Simulation summary

rhombohedral Co2Ni3 in R-3m
functional: DFT (PBEsol)
remark: without LO-TO splitting
highest Γ-point phonon frequency: 300 1/cm